Simulation summary

With r2SCAN+U, we obtain for trigonal KPu2Br6 (P-31m, #162) an atomic volume of 39 Å3/atom.
With r2SCAN meta-GGA, we obtain for Sc3MgNi4 (R-3m) an incompressibility of 111 GPa.
Calculations on monoclinic NbVIr2Sn2 (Pm, #6) with r2SCAN meta-GGA yield a mean Nb Bader volume of 14.8 Å3, a mean V Bader volume of 11.5 Å3, a mean Ir Bader volume of 24.8 Å3 and a mean Sn Bader volume of 19.6 Å3.
Calculations on Ba2Pt3AuSi4 (P-4m2) with r2SCAN meta-GGA yield a DOS at the Fermi level (SOC included) of 0.48 per eV per atom.
Calculations on tetragonal MgPd7As2 (I4/mmm, #139) with r2SCAN meta-GGA yield an interband ε2 at 0.5 eV of 60, an interband ε2 at 0.75 eV of 40, an interband ε2 at 1 eV of 36, an interband ε2 at 1.25 eV of 28, an interband ε2 at 1.5 eV of 26 and an interband ε2 at 2 eV of 18.
Calculations on monoclinic La3AuAl3 (C2/m, #12) with r2SCAN meta-GGA yield an electronic density of states at the Fermi level N(EF) of 0.69 per eV per atom.
Calculations on monoclinic KNaBeBr4 (P21/m, #11) with r2SCAN+rVV10 shifted to the HSE06 gap yield a RI (long-wavelength limit) of 1.73, an optical dielectric constant of 2.98, an index of refraction n for 589 nm light of 1.75, an optical anisotropy Δn in the long-wavelength limit of 0.006, a birefringence (λ = 589 nm) of 0.006 and an Abbe number of 39.
Calculations on tetragonal YZn2Ge (P4/mmm, #123) with r2SCAN meta-GGA yield a per-atom electron population of the occupied Ge(4p) states of 3.3 and an occupied Ge 4p band center relative to the Fermi level of -2.79 eV.
With r2SCAN shifted to the HSE06 gap, we obtain for tetragonal Gd2MoO6 (I41/acd, #142) a photon energy at which the direct absorption coefficient reaches 1 μm⁻¹ of 3.90 eV, a calculated offset of the absorption onset above the band gap of 0.16 eV, a photon energy at which the direct absorption coefficient reaches 10 μm⁻¹ of 4.72 eV, a direct absorption coefficient at 589 nm of 0.00 per μm and a theoretical maximum power conversion efficiency of a 0.5 μm thick solar cell from direct absorption of 0.1 %.
Calculations on monoclinic Ba2SrIn2As4 (C2/m, #12) with HSE06 hybrid DFT yield a calculated smallest valence-to-conduction band separation at the same k-point of 0.80 eV and a calculated energy gap including spin-orbit interaction of 0.72 eV.
With r2SCAN meta-GGA, we obtain for Y2Ni2In (Cmmm) a spectral extent of optical hyperbolicity of 0.00 eV and an interband ε2 averaged over 800–2500 nm of 34.
With HSE06 hybrid DFT, we obtain for tetragonal Zn5In2Te8 (I-4m2, #119) a calculated E_gap of 1.5 eV.